DFT results

According to EAM (force field), Pd2AuCu2 in #12 has a G_H of 38.61 GPa, a Hill Young's modulus E_H of 106.9 GPa, a ν_VRH of 0.384, a longitudinal wave velocity of the polycrystalline aggregate of 4.035 km/s, a S-wave velocity of the polycrystalline material of 1.750 km/s and a Debye temperature Θ_D from the average sound velocity of 243.4 K.

According to GGA-PBEsol, NbCoSi in #189 has a G_H of 120.4 GPa, a Hill Young's modulus E_H of 307.9 GPa, a stiffness matrix element C11 of 373.1 GPa, a stiffness matrix element C12 of 146.3 GPa, a stiffness matrix element C13 of 175.5 GPa and a stiffness matrix element C33 of 344.9 GPa.

According to SevenNet-l3i5+D3(BJ) (machine-learned potential), GeSbS3 in R-3 has a G_H of 12.38 GPa, a Hill Young's modulus E_H of 32.76 GPa, a stiffness matrix element C11 of 58.25 GPa, a stiffness matrix element C12 of 31.87 GPa, a stiffness matrix element C13 of 14.57 GPa and a stiffness matrix element C33 of 46.50 GPa.

At the PBEsol+U+D3(BJ)-ATM level, LuScCu2O2Se2 in #99 shows a G_H of 44.71 GPa, a Hill Young's modulus E_H of 117.5 GPa, a stiffness matrix element C11 of 208.4 GPa, a stiffness matrix element C12 of 70.14 GPa and a stiffness matrix element C13 of 66.73 GPa.

According to PET-OMAD-S (machine-learned potential), Zr3Mo3N4 in R32 has a G_H of 111.2 GPa, a Hill Young's modulus E_H of 288.9 GPa, a stiffness matrix element C11 of 389.5 GPa, a stiffness matrix element C12 of 129.8 GPa, a stiffness matrix element C13 of 191.8 GPa and a stiffness matrix element C33 of 347.7 GPa.

At the GGA-PBEsol level, Pb2HgSn3Se6 in #12 shows a G_H of 18.30 GPa, a Hill Young's modulus E_H of 47.23 GPa, a ν_VRH of 0.290, a longitudinal wave velocity of the polycrystalline aggregate of 2.870 km/s, a S-wave velocity of the polycrystalline material of 1.560 km/s and a Debye temperature Θ_D from the average sound velocity of 173.6 K.

At the GGA-PBEsol level, Na2AcYTe2S2 in P2/m shows a G_H of 20.32 GPa, a Hill Young's modulus E_H of 50.43 GPa, a largest normal-mode wavenumber at the simulation cell's Brillouin-zone center of 231.2 cm^-1, a ν_VRH of 0.241, a longitudinal wave velocity of the polycrystalline aggregate of 3.535 km/s and a S-wave velocity of the polycrystalline material of 2.065 km/s.

At the EAM (force field) level, Ni5Pd in #155 shows a G_H of 62.04 GPa, a Hill Young's modulus E_H of 164.4 GPa, a stiffness matrix element C11 of 267.1 GPa, a stiffness matrix element C12 of 137.6 GPa, a stiffness matrix element C13 of 85.82 GPa and a stiffness matrix element C33 of 260.5 GPa.